Computed values

compound; system; theory; remark; log10 of the probability of reaction per gas-surface collision at 400 °C
bare (100) face of TiN; "reaction [C4H9S]* + WOCl4 → Cl* + [C4H9S]WOCl3 at a full inhibitor layer of butanethiol (bound by BuSH → C4H9S* + ½ H2; 5.6 per nm²), 1.78 nm² cell, gas at 10 Pa"; transition-state theory on optB88-vdW//r2SCAN+rVV10; "not checked against measurements; from a constrained structure, not a true saddle; the reference layer relaxed to a lower form; the top may be a constrained point on the way into the layer; with estimated vibrations"; -14.8